crystal	symmetry	theory	E_form [eV atom⁻¹]
Pb2BiBrCl6	Immm, #71	r2SCAN+rVV10	-1.18
Pa4Co4InSn3	P-43m	DFT (r2SCAN)	-0.31
Ag3GaTe2I2	P-4m2	r2SCAN+rVV10	-0.25
Ti2Ga4Te	P4/nmm, #129	r2SCAN+rVV10	-0.50
MoReAl2Ge2	P4mm	DFT (r2SCAN)	-0.22
LiCu2P	Fm-3m, #225	DFT (r2SCAN)	-0.23
Lu2BiAs	P63/mmc, #194	DFT (r2SCAN)	-1.27
In2AlF9	P321, #150	DFT (r2SCAN)	-3.13